At the HSE level, a Ti dopant on a Hf site complexed with a N interstitial defect in monoclinic hafnium oxide (space group P2<sub>1</sub>/c) (net spin moment: 0 μB for charge +3, 1 μB for charge +2, metastable defect configuration for charge +3) (remark: the host also self-traps holes; such energies were too low in their lab check) shows an E<sub>opt</sub> (vertical), hole photoionization to the valence band from charge +3 of 2.72 eV.
According to HSE, Ta on Hf's site next to interstitial H in HfZrO4 (space group Pc) (net spin 1 μB at charge +1 and 0 μB at charge 0, in a metastable form at charge +1) (remark: one charge is never the lowest (negative U); a lower electronic state was found; such energies were too low in their lab check) has a vertical photoionization energy for electron emission from charge state 0 of 5.00 eV.
At the HISS level, Au on Si's site next to interstitial Si in diamond cubic Si (space group Fd-3m) (net spin 0 μB at charge +1 and 1 μB at charge 0) (remark: it has rearranged away from the named sites; one charge is never the lowest (negative U); such values missed their lab check) shows a vertical photoionization energy for electron emission from charge state 0 of 0.33 eV and a vertical emission energy for radiative capture of a hole by the defect in charge state 0 of 1.10 eV.
At the HSE level, Li on Zn's site next to interstitial F in InGaZnO4 (space group P2/m) (with its cations ordered, net spin 1 μB at charge -1 and 0 μB at charge -2) (remark: the pair isn't bound at some charges; such energies were too low in their lab check) shows a vertical photoionization energy for electron emission from charge state -2 of 2.55 eV and a vertical emission energy for radiative capture of a hole by the defect in charge state -2 of 0.47 eV.
At the HISS level, a Se dopant on an O site in monoclinic gallium oxide (4-fold Ga-coordinated O site, mean distance 2.01 Å, total magnetic moment 0 μB for q = +6 and 1 μB for q = +5) (remark: it has rearranged away from the named sites; one charge is never the lowest (negative U); an unsure charge correction; the host also self-traps holes; such values missed their lab check) shows an E<sub>opt</sub> (vertical), hole photoionization to the valence band from charge +6 of 4.22 eV.
According to DD-r²SCAN, a Sn dopant on a La site in hexagonal lanthanum oxide (space group P-3m1) (net spin moment: 0 μB for charge +1, 1 μB for charge 0, metastable defect configuration for charge 0) (remark: one charge is never the lowest (negative U); such values missed their lab check) has a vertical photoionization energy for electron emission from charge state 0 of 4.34 eV.
At the HSE level, a vanadium dopant on a Zr site in monoclinic zirconia (space group P2<sub>1</sub>/c) (total magnetization (μB): 1 for q = +2, 0 for q = +1) (remark: the same atoms are lower as another defect; the host also self-traps holes; such energies were too low in their lab check) shows an E<sub>opt</sub> (vertical), hole photoionization to the valence band from charge +2 of 1.69 eV.